According to r2SCAN meta-GGA, Pt3Ag7 (C2/m) (ε_biax = -0.75% in the (001) plane) has a N(E) within ~0.2 eV of E_F of 0.342 states/eV per atom, an energy relative to the unstrained structure of 1.070 meV per atom and an avg. in-plane stress (+ = tension) of -1.334 GPa. According to r2SCAN meta-GGA, MnFe2CoNi (Fmm2) (+2% strain along [010], no Poisson relaxation) has a N(E) within ~0.2 eV of E_F of 0.963 states/eV per atom, a spin polarisation of the electronic states near the Fermi level of -26.01 % and a maximum spin magnetic moment on a single atom of 2.752 μB. According to GGA-PBEsol, L12 VCo3 ((111) plane strained biaxially by +3%, remaining dimensions unchanged) has a N(E) within ~0.2 eV of E_F of 0.977 states/eV per atom, an average Fermi velocity of 2.503 10⁵ m/s, an energy relative to the unstrained structure of 36.93 meV per atom and an avg. in-plane stress (+ = tension) of 17.73 GPa. At the DFT-LDA level, LaLuP2 (R-3m) shows a N(E) within ~0.2 eV of E_F of 0.125 states/eV per atom. According to r2SCAN meta-GGA, D022 TiAl3 (I4/mmm) has a N(E) within ~0.2 eV of E_F of 0.410 states/eV per atom, an average Fermi velocity of 5.033 10⁵ m/s, a G_VRH of 96.56 GPa, a Hill Young's modulus E_H of 226.5 GPa, an elastic modulus C11 of 209.1 GPa and an elastic modulus C12 of 92.40 GPa. Measurements on it find a shear modulus of 93 GPa (tI8, polycrystal, average of single-crystal constants), a Young's modulus of 215 GPa, a C11 of 217.7 GPa (tetragonal, single crystal) and a C12 of 57.7 GPa (tetragonal, single crystal). At the AM05+SOC level, Nb3Ru (P4/mmm) shows a N(E) within ~0.2 eV of E_F of 0.557 states/eV per atom. At the HSE06 hybrid DFT level, TaVSi2As2 (P4mm) shows a N(E) within ~0.2 eV of E_F of 0.160 states/eV per atom. At the HSE12s level, Ta2W3Mo2 (R-3m) (ε_biax = +2% in the (0001) plane) shows a N(E) within ~0.2 eV of E_F of 0.346 states/eV per atom, an energy relative to the unstrained structure of 16.06 meV per atom and an avg. in-plane stress (+ = tension) of 7.902 GPa. At the DFT-LDA level, δ-WC shows a N(E) within ~0.2 eV of E_F of 0.149 states/eV per atom. According to GGA-PBEsol, hcp Sn (P63/mmc) has a N(E) within ~0.2 eV of E_F of 0.511 states/eV per atom and an average Fermi velocity of 12.43 10⁵ m/s. At the OFR2 level, LaYAsSb (R3m) shows a N(E) within ~0.2 eV of E_F of 0.124 states/eV per atom. At the r2SCAN meta-GGA level, Ti2CoCu (I4/mmm) shows a N(E) within ~0.2 eV of E_F of 0.772 states/eV per atom, a spin polarisation of the electronic states near the Fermi level of -0.93 %, a G_VRH of 57.93 GPa, a Hill Young's modulus E_H of 152.0 GPa, an elastic modulus C11 of 181.8 GPa and an elastic modulus C12 of 100.5 GPa. According to GGA-PBEsol, AuSi4Sb2 (C2/m) (-1% biaxial strain in the (001) plane) has a N(E) within ~0.2 eV of E_F of 0.322 states/eV per atom, an energy relative to the unstrained structure of 2.182 meV per atom and an avg. in-plane stress (+ = tension) of -1.734 GPa. According to vdW-DF3-opt1, Nb2VCr (P4/mmm) has a N(E) within ~0.2 eV of E_F of 1.373 states/eV per atom and an average Fermi velocity of 4.053 10⁵ m/s. At the WC level, Cu (+3% strain along [001], no Poisson relaxation) shows a N(E) within ~0.2 eV of E_F of 0.298 states/eV per atom and an average Fermi velocity of 11.07 10⁵ m/s. According to r²SCAN-L, Sr2Zn3Al5 (P-4m2) (ε_biax = -3% in the (110) plane) (remark: doubtful) has a N(E) within ~0.2 eV of E_F of 0.338 states/eV per atom. According to GGA-PBEsol, ordered In0.75Al0.25P (R-3m) (remark: doubtful) has a N(E) within ~0.2 eV of E_F of 0.470 states/eV per atom. According to SOGGA, Hf2ZnAl (Amm2) has a N(E) within ~0.2 eV of E_F of 0.788 states/eV per atom, an average Fermi velocity of 3.803 10⁵ m/s and an energy per atom referenced to the Pmmm structure of -30.03 meV per atom. At the vdW-DF3-opt1 level, WPt5 (P4/mmm) (at 20 GPa) shows a N(E) within ~0.2 eV of E_F of 1.104 states/eV per atom. According to r²SCAN+rVV10, Al2Bi2Se5 (P-3m1) (at the lattice parameters of In2Bi2Se5) has a N(E) within ~0.2 eV of E_F of 0.260 states/eV per atom. At the HSE06 hybrid DFT level, Ti6RuGa2 (P-62m) shows a N(E) within ~0.2 eV of E_F of 0.776 states/eV per atom. According to SCAN, CsTaCl3 (P63/mmc) (remark: doubtful: a missing or small moment may come from starting with too little spin, or none) has a N(E) within ~0.2 eV of E_F of 0.328 states/eV per atom. At the TPSS level, MgCu2WN4 (I-42m) (+3% uniaxial strain along [100]) shows a N(E) within ~0.2 eV of E_F of 0.678 states/eV per atom. According to optB88-vdW, HfSnSSe3 (Cm) has a N(E) within ~0.2 eV of E_F of 0.229 states/eV per atom. At the MS-B86bl level, CrMn2Pt (Fm-3m) (remark: doubtful) shows a N(E) within ~0.2 eV of E_F of 0.691 states/eV per atom, an average Fermi velocity of 4.336 10⁵ m/s, a spin polarisation of the electronic states near the Fermi level of -16.63 % and a maximum spin magnetic moment on a single atom of 3.896 μB. According to GGA-PBEsol, Sc5Co4Pd (P4/mmm) has a N(E) within ~0.2 eV of E_F of 0.529 states/eV per atom. At the LAK level, Sc5IrIn4 (P4/mmm) (ε_biax = -1% in the (001) plane) shows a N(E) within ~0.2 eV of E_F of 0.773 states/eV per atom. According to WC, CrRu4 (I4/m) has a N(E) within ~0.2 eV of E_F of 1.226 states/eV per atom. According to HSE06 hybrid DFT, Mg3Ni2In2 (R-3m) has a N(E) within ~0.2 eV of E_F of 0.256 states/eV per atom, a G_VRH of 29.92 GPa, a Hill Young's modulus E_H of 79.08 GPa, an elastic modulus C11 of 135.3 GPa, an elastic modulus C12 of 90.44 GPa and an elastic modulus C13 of 29.79 GPa. At the GGA-PBEsol level, RhGe (Pnma) (+0.75% shear strain between [010] and [001]) shows a N(E) within ~0.2 eV of E_F of 0.451 states/eV per atom, an energy relative to the unstrained structure of 0.214 meV per atom and a shearing stress of 0.618 GPa. At the DFT-LDA level, Ba2Li6In (P-3m1) (uniaxial strain ε = -3% along [0001]) (remark: doubtful: the k-mesh, or the interpolation on it, may be too coarse) shows a N(E) within ~0.2 eV of E_F of 0.704 states/eV per atom, an energy relative to the unstrained structure of 0.801 meV per atom and a stress along the uniaxial loading direction (positive for tension) of -0.302 GPa. According to GGA-PBEsol, AuSnBi (Cm) (on the lattice of InSnBi) (remark: doubtful: a control may not isolate what it is meant to, or may not be quite as described) has a N(E) within ~0.2 eV of E_F of 0.484 states/eV per atom and an average Fermi velocity of 8.438 10⁵ m/s.